First-principles data

## rock-salt AlAs
rVV10 results
N(E$_F$): 0.419 states/eV per atom
Fermi velocity averaged over the Fermi surface: 7.319 10⁵ m/s

## WMoS2Te2 (Cm)
PET-OMAD-S+D3(BJ) (machine-learned potential) results
V/N: 20.0 Å^3/atom

## monoclinic ordered Mg$_{0.5}$Zn$_{0.5}$O (#12), (010) surface, t$_{film}$ = 4.5 Å
vdW-DF-cx results
remark: doubtful: it includes the strain energy of another functional's geometry
surface formation energy: 2.46 J m-2

## ZrPtSe4 (P2/m), sheet, 4 layers
PBE+D3(BJ) results
remark: doubtful: the cells may differ in a second way, such as a distortion that only some of them made, so their differences needn't come from the stated change
CBM depth below vacuum: 4.82 eV

## gamma-Ge$_3$N$_4$
revPBE results
remark: doubtful: it includes the strain energy of another functional's geometry
formation energy per atom: 0.23 eV per atom
experiment: Ge3N4 (phase not stated): formation enthalpy = -65.3 kJ/mol (298 K)

## Ruddlesden-Popper Ba2PbO4 (I4/mmm)
PBE results
formation energy per atom: -1.97 eV per atom

## trigonal ordered Ge$_{0.5}$SiSn$_{0.5}$C (#156), neutral Ge vacancy, supercell of 24 atoms
MS2 results
density of electronic states g(E) within roughly 0.4 eV on either side of the Fermi level: 0.185 states/eV per atom

## hexagonal ordered Zr$_{0.5}$Ti$_{0.5}$N (#187), (11$\bar{2}$0) surface, t$_{film}$ = 9.1 Å
PBEsol results
surface formation energy: 2.78 J m-2

## wurtzite GaN (#186), neutral interstitial H, 36-atom supercell at +1% equibiaxial strain parallel to (0001), N-rich growth conditions
PBE+D3 results
remark: doubtful: it includes the strain energy of another functional's geometry
defect formation enthalpy ΔH$_f$: 2.98 eV

## trigonal In$_2$GaTe$_3$ (indium gallium telluride) (#164)
r²SCAN results
lattice parameter along the a axis: 4.322 Å
c-axis length: 10.63 Å

## VNiSi (F-43m), (110) surface, 3.8 Å film
PET-OMat-S (machine-learned potential) results
surface formation energy: 2.05 J m-2

## tetragonal HfNbTi$_2$O$_8$ (hafnium niobium titanium oxide) (#89)
MACE-MPA-0 (machine-learned potential) results
formation energy per atom: -3.11 eV per atom